MgZn3O4 (Amm2), -3.6% uniaxial strain along [010]
functional: PET-MAD-S 1.6+D3(BJ) (machine-learned potential)
cell volume per atom: 11.5 Å3/atom

GdNi4B (P6/mmm)
functional: PBE+U
cell volume per atom: 12.6 Å3/atom